Calculated properties

* Na5H(OH)4 [Cm, monoclinic]: DFT (r2SCAN) magnetic moment 0.00 μB per atom
* Na2Li2HfTe4 [C2/m, monoclinic]: DFT (r2SCAN) magnetic moment 0.00 μB per atom
* CsTe2O6 [R-3m, rhombohedral]: DFT (r2SCAN) magnetic moment 0.00 μB per atom
* pyrite-type MgTe2 [Pa-3]: r2SCAN+rVV10 magnetic moment 0.00 μB per atom
* Li4FeSb2 [P4122, tetragonal]: DFT (r2SCAN) magnetic moment 0.00 μB per atom
* K2IrSe6 [R-3, rhombohedral]: r2SCAN+rVV10 magnetic moment 0.00 μB per atom
* LaCuGeH [P-3m1]: DFT (r2SCAN) magnetic moment 0.00 μB per atom
* A15 Zr3Sn: DFT (PBEsol) magnetic moment 0.00 μB per atom
* ZrNi2Si2 [I4/mmm, tetragonal]: DFT (r2SCAN) magnetic moment 0.00 μB per atom
* Ca2CuZn [Pmma, orthorhombic]: r2SCAN+rVV10 magnetic moment 0.00 μB per atom
* Tm2NiPd3Sn2 [Pn-3m]: DFT (r2SCAN) (remark: 4f moments left out) magnetic moment 0.00 μB per atom
* yttrium trihydride [Pm-3n, cubic]: DFT (r2SCAN) magnetic moment 0.00 μB per atom
* sodium beryllium phosphate [Pc, monoclinic]: r2SCAN+rVV10 magnetic moment 0.00 μB per atom
* TaHgPbBi [P4/nmm, tetragonal]: DFT (r2SCAN) magnetic moment 0.00 μB per atom
* CuAlGe2As4 [I-4, tetragonal]: DFT (r2SCAN) magnetic moment 0.00 μB per atom
* CaPtGe3 [I4mm, tetragonal]: DFT (r2SCAN) magnetic moment 0.00 μB per atom
* Zr4Ni3AuPb4 [P-43m]: DFT (r2SCAN) magnetic moment 0.00 μB per atom
* Th3Pt4 [R-3, rhombohedral]: DFT (r2SCAN) magnetic moment 0.00 μB per atom
* Cs2PbGeCl6 [R3, rhombohedral]: DFT (r2SCAN) magnetic moment 0.00 μB per atom
* Cs2B12Br12 [R-3, rhombohedral]: r2SCAN+rVV10 magnetic moment 0.00 μB per atom
* Zr4C3O [R-3m, rhombohedral]: DFT (r2SCAN) magnetic moment 0.00 μB per atom
* RbTlSb2Te4 [C2]: r2SCAN+rVV10 magnetic moment 0.00 μB per atom
* InSCl [R3m, rhombohedral]: r2SCAN+rVV10 magnetic moment 0.00 μB per atom
* YAgSb2 [P4/nmm]: DFT (r2SCAN) magnetic moment 0.00 μB per atom
* Sb2SI [R-3m]: rev-vdW-DF2 magnetic moment 0.00 μB per atom
* YCu2ScTe4 [P3m1]: HSE06+D3 magnetic moment 0.00 μB per atom
* RbBeSb [P63/mmc]: DFT (r2SCAN) magnetic moment 0.00 μB per atom
* Pb2Si5N8 [Pmn21, orthorhombic]: DFT (r2SCAN) magnetic moment 0.00 μB per atom
* zinc aluminum selenide [Pmm2, orthorhombic]: DFT (r2SCAN) magnetic moment 0.00 μB per atom
* VRuAs [F-43m, cubic]: DFT (r2SCAN) magnetic moment 0.00 μB per atom
* Li2BeO2 [P-3m1, trigonal]: DFT (r2SCAN) magnetic moment 0.00 μB per atom
* TaW2Te6 [Cm]: vdW-DF-cx magnetic moment 0.00 μB per atom